Simulation summary

HSE06 on r2SCAN+rVV10 geometries predicts that a Pbcn ZrO₂ (100) slab in vacuum (6 cation layers) (indexed in a 5.0 × 5.6 × 5.2 Å basis, double-sided HF adsorption, 1 per side per 29 Å² cell) (remark: not checked against measurements; the Pbcn crystal isn't quite a minimum; the bare film is only metastable) has an energy change from the bare film (per HF taken up, negative if favorable) of -2.607 eV. PBE0-D3(BJ)/SMD//B3LYP-D4 predicts that aqueous OH⁻ etching of the Si–Si bond in SiH₂(NH₂)-SiH₃, a cluster model of Si-rich nitride (1 M etchant, 3 more waters treated explicitly, associative channel) (remark: this method missed its lab check) has a Gibbs energy of the product complex relative to the separated reactants (25 °C) of -78.7 kJ/mol. HSE06 on r2SCAN+rVV10 geometries gives a bilayer of GaSe-type GaInS2 (S-In-Ga-S from the bottom) on GaSe-type GaInS2 (S-Ga-In-S from the bottom) in AbbA BaaB stacking (stacking written from the bottom layer up, anion sites capitalized) (remark: not checked against measurements) a valence band maximum relative to the vacuum above (at 0.21 of the way from Γ to K) of -6.419 eV, a share of the valence band maximum on layer 1 from the bottom of 50 %, a share of the valence band maximum on layer 2 from the bottom of 50 %, a conduction band minimum relative to the vacuum above (at Γ) of -3.930 eV, a share of the conduction band minimum on layer 1 from the bottom of 50 % and a share of the conduction band minimum on layer 2 from the bottom of 50 %. r2SCAN gives diffusion of rhenium atoms along the Σ9 coincidence-site-lattice symmetric tilt boundary (221)[11̄0] in fcc iridium (remark: this method missed its lab check) an activation energy including any defect formation (along [1-10]) of 3.48 eV and an activation energy including any defect formation (along [11-4]) of 3.48 eV.